Within DFT (r2SCAN), the (111) surface plane of cubic Ga4GeS4 in Pa-3 is found to have a surface energy per unit area of 0.6 J m⁻².
Within DFT (r2SCAN), the (010) surface plane of monoclinic Au3HfPd2 in C2/m is found to have a surface energy per unit area of 1.4 J m⁻².
The (211) surface of Ba4Sn3SbO12 in Im-3m was studied in DFT (PBEsol), where its surface energy per unit area equals 1.1 J m⁻².
Within DFT (r2SCAN), the (331) surface plane of cubic CRu in F-43m (remark: may be polar) is found to have a surface energy per unit area of 2.4 J m⁻².
Within r2SCAN+rVV10, the (111) surface plane of cubic BiCs2RbTe3 in P213 is found to have a surface energy per unit area of 0.3 J m⁻².
The (02-21) surface of NbW3 in R-3m was studied in DFT (r2SCAN), where its surface energy per unit area equals 3.6 J m⁻².
The (01-12) surface plane of rhombohedral O3Sc2 in R-3c was studied in DFT (r2SCAN), where its surface energy per unit area equals 1.4 J m⁻².
Within r2SCAN+rVV10, the (11-20) surface plane of rhombohedral O6Y3Zr in R-3 is found to have a surface energy per unit area of 1.3 J m⁻².
The (311) surface plane of half-Heusler GeIrNb in F-43m was studied in DFT (r2SCAN) (remark: may be polar), where its surface energy per unit area equals 2.7 J m⁻².
Within DFT (r2SCAN), the (10-11) surface plane of rhombohedral Al3Pd4Zn in R3 is found to have a surface energy per unit area of 1.4 J m⁻².
The (100) surface plane of monoclinic GeP2Pt2S in P21 was studied in DFT (r2SCAN) (remark: may be polar), where its surface energy per unit area equals 1.4 J m⁻².
The (110) surface plane of cubic Ca6FNSn2 in Fm-3m was studied in DFT (r2SCAN), where its surface energy per unit area equals 0.9 J m⁻².
Within r2SCAN+rVV10, the (0001) surface of Zr4AsN4Br2 in R-3m is found to have a surface energy per unit area of 0.1 J m⁻².
The (20-21) surface plane of hexagonal B8Hf3Mg in P6/mmm was studied in DFT (r2SCAN), where its surface energy per unit area equals 2.8 J m⁻².
Within r2SCAN+rVV10, the (110) surface of zinc-blende InSb in F-43m is found to have a surface energy per unit area of 0.6 J m⁻².
Within DFT (r2SCAN), the (010) surface plane of orthorhombic RuTcY in Cmcm is found to have a surface energy per unit area of 1.9 J m⁻².